DFT results

Within PBE, K2NaScF6 (P4/mmm) (-0.8% biaxial strain in the (110) plane) is found to have a strain normal to the (110) plane of 0.460 %.